First-principles data

With GGA-PBEsol, we obtain for monoclinic GaAg₂SrSi [C2, monoclinic] (remark: doubtful: it relaxed to a cell whose proportions differ from the given one's by over 8%) a volume per atom of 20.7 Å³/atom.